Calculated properties

The recoil ejection of H2O from the surface of amorphous HfO2 with 6.7 OH per nm², then modified (added HF: 6.7 per nm²) (kick along the outward normal to the group H2O as a whole, which has no covalent bonds to the surface and whose H is outermost, 1.19 nm² cell at 0 K, one trajectory after a recoil of 1.017 eV) was studied in r²SCAN molecular dynamics (remark: may be off, as the trajectory didn't conserve energy well; a learned potential made the glass), where its vertical displacement of H₂O at 16.3 fs equals 0.52 Å, its vertical displacement of H₂O at 34.3 fs equals 1.01 Å, its vertical displacement of H₂O at 56.8 fs equals 1.52 Å, its vertical displacement of H₂O at 82.3 fs equals 2.01 Å and its vertical displacement of H₂O at 112.3 fs equals 2.52 Å.